Simulation summary

crystal & space group & method & computed band gap Eg [eV] \\
\hline
Li₃SiF₇ & Cm, No. 8 & QSGW & 14.0 \\
Sc₃InBN₅ & Imm2, No. 44 & r2SCAN meta-GGA & 0.7 \\